DFT results

beta2-Na₂ThF₆ / DFT (r2SCAN) / phonon free energy Fph(50 K): 43 meV per atom / phonon free energy Fph(100 K): 40 meV per atom / phonon free energy Fph(200 K): 25 meV per atom / phonon free energy Fph(298 K): 1 meV per atom / phonon free energy Fph(600 K): -114 meV per atom / phonon free energy Fph(1000 K): -324 meV per atom